Calculated properties

Formula	Symmetry	System	Functional	Remark	Result
ordered In0.375Ga0.625P0.75As0.25	R3m	neutral vacancy on the In sublattice (VIn) (site 2 of 3), 48-atom cell	HSE06 hybrid DFT	doubtful: the moment doesn't fit the electron count, so bands are partly filled on this k-mesh	calculated HOMO-LUMO gap 0.000 eV; net spin magnetisation per cell 1.999 μB; maximum local spin moment 0.342 μB
Al2As3In4P3	R3	-	DFT (PBEsol)	-	directionally averaged hole effective mass (harmonic mean) 0.143 m_e
CN2Ti2V	I4/mmm	neutral N antisite on the C site (N(C)), 30-atom cell	PBEsol+DMFT	-	maximum long-time d-shell magnetic moment in the paramagnetic phase 0.399 μB; largest instantaneous d-shell magnetic moment 1.817 μB
Mo2NbS2Se4	Cm	2D sheet, 2 layers	r2SCAN+D3(BJ)	-	cleavage energy 0.51 J/m2